Calculated properties

crystal & space group & theory & computed VBM–CBM gap [eV] \\
\hline
TiPdPt2Si3Ge & No. 6 & BLYP & 0.0 \\